Simulation summary

ReSn2S2Se4 (space group P3m1) | r²SCAN+rVV10 | elastic constant C33 31.65 GPa | elastic constant C44 9.34 GPa | νH 0.241
Li2GeF6 (lithium hexafluorogermanate) (space group P-31m) | DFT (PBEsol) | formation enthalpy -2.74 eV per atom
B4PAs2Sb (space group R3m), (11-20) in-plane biaxial strain of +1% | r²SCANh | theoretical band gap 1.07 eV
ordered Au2Sn0.5Si0.5S3 (space group Cm) | r²SCAN+SOC | atomic volume 25.3 Å³ per atom
CsCl-type CoSi (space group Pm-3m), +0.5% uniaxial strain along [001] | DFT (PBEsol) | calculated density 6.929 g/cm3 | mean nearest-neighbor separation 2.384 Å | shortest Si–X distance (X in the first shell) 2.384 Å | longest center-to-vertex distance in the Si coordination polyhedron 2.384 Å | mean lateral strain ε_lat -0.302 % [measured: unstrained CoSi (cubic, P213): density 6.65 g/cm³]
ordered ZnZr0.5Ti0.5 (space group P4mm), same cell size and shape as Mg2ZrTi | r²SCAN+rVV10 | electronic density of states near the Fermi level (within about 0.2 eV) 0.701 states/eV per atom | avg. Fermi velocity vF 3.845 10⁵ m/s
ordered Cd0.2Mg0.8O (space group I-4m2) | HSE06 hybrid DFT | formation enthalpy -2.33 eV per atom
Ti2ZnN (space group P6_3/mmc) | PET-MAD-S 1.6 (machine-learned potential) | atomic volume 12.8 Å³ per atom
Ga2CS (space group I-42d), (100) in-plane biaxial strain of -3.6% | PBEsol+D3(BJ) | theoretical band gap 1.30 eV
Ni2Cd3 (space group P-3m1) | PET-OMat-S (machine-learned potential) | min. optical phonon freq. at Γ (imag. as negative) 84.22 cm^-1
NiGe (nickel monogermanide) (space group P4/nmm) | r2SCAN meta-GGA | calculated density 8.409 g/cm3 | mean nearest-neighbor separation 2.341 Å | cell length a 3.298 Å | c 4.768 Å | average of the 10 shortest interatomic distances from the Ge site 2.597 Å
ordered GaP0.2As0.6Sb0.2 (space group Imm2) | r2SCAN meta-GGA | formation enthalpy -0.40 eV per atom
Hf2Sn3S10 (space group P-3m1) | rVV10 | hole eff. mass (directional harmonic avg.) 0.759 mₑ | modulus of rigidity (Hill average) 22.39 GPa | Young's modulus (Voigt–Reuss–Hill average) 56.04 GPa | elastic constant C11 125.5 GPa | elastic constant C12 30.75 GPa
Ba2SrO3 (space group Immm) | DFT (PBEsol) | Debye temperature from elastic constants 331.9 K
YSi2NbO8 (space group I-4m2) | DFT (PBEsol) | hole eff. mass (directional harmonic avg.) 2.408 mₑ | modulus of rigidity (Hill average) 94.13 GPa | Young's modulus (Voigt–Reuss–Hill average) 245.2 GPa | elastic constant C11 384.9 GPa | elastic constant C12 59.35 GPa
Mg2Sb2S4BrCl (space group Cm) | SCAN (remark: doubtful) | me* 0.44 mₑ
YNi2GeSb (space group I4mm) | WC | electronic density of states near the Fermi level (within about 0.2 eV) 0.476 states/eV per atom
ordered MgS0.2Se0.8 (space group R3m) | TASK | theoretical band gap 5.00 eV
AuSeCl (space group P-1), same cell size and shape as AuSCl | r²SCAN+D3(BJ) (remark: without LO-TO splitting) | top zone-centre optical mode 342 cm^-1
Ni4LiCu (space group P2/m) | DFT (PBEsol) | atomic volume 10.6 Å³ per atom
CdPtAgAu5 (space group Immm) | HSE06 hybrid DFT | formation enthalpy -0.08 eV per atom
Ca3SeC3 (space group P-6m2) | DFT-LDA | theoretical smallest valence-to-conduction band gap at the same k-point 1.913 eV
ordered LiMg0.5Zn0.5As (space group P-4m2) | r2SCAN meta-GGA | me* 0.50 mₑ
Mg2PtZn3 (space group R-3m) | HSE06 hybrid DFT (remark: without LO-TO splitting) | top zone-centre optical mode 289 cm^-1